Calculated properties

Crystal; Symmetry; System; Functional; Strain component in the direction normal to (0001) [%]
TaMoSe4; P-6m2; +3% biaxial strain in the (0001) plane; PBE+D3(BJ); -2.336